Calculated properties

Task: estimate the DFT (PBEsol) result for WPt5 (space group P-62m) (under an applied pressure of 6 GPa).
Answer: calculated band gap 0.00 eV

Task: estimate the DFT (PBEsol) result for RbTlS2 (space group P-6m2).
Answer: elastic constant C13 7.81 GPa, elastic constant C33 25.29 GPa, elastic constant C44 11.07 GPa, Poisson's ratio (Hill average) 0.322, longitudinal speed of sound in a polycrystal 2.572 km/s and transverse speed of sound in a polycrystal 1.318 km/s

Q: What does hybrid DFT (HSE06) give for TaHf4VC3 (space group P3m1) (on the lattice of TaNb4VC3)?
A: The calculated band gap is 0.00 eV.

Task: estimate the DFT (r2SCAN) result for gold(III) phosphate (space group I-4) (remark: doubtful: two programs disagree under PBEsol).
Answer: mean electron effective mass 3.46 m_e